1. rhombohedral La2MgVO6 in R-3: HSE06 sizes of the largest moments within atomic spheres (V) 0.78 μB
2. monoclinic Ag2PdF7 in C2/c: HSE06 sizes of the largest moments within atomic spheres (Ag) 0.29 μB, sizes of the largest moments within atomic spheres (F) 0.21 μB